cubic indium sesquioxide, Rh_In defect, charge +2, spin 1, on the In site with 6 O at a mean 2.18 Å, about Ci symmetry, nucleus: In with 6 O at 2.10 to 2.27 Å, 3.87 Å from the atom with the most spin, mean of 2 alike by HSE06 hybrid DFT (remark: the isotropic part lacks core polarization) -> principal ¹¹⁵In hyperfine value (smallest in size) -19.4 MHz, principal ¹¹⁵In hyperfine value (middle in size) -22.7 MHz, principal ¹¹⁵In hyperfine value (largest in size) -22.8 MHz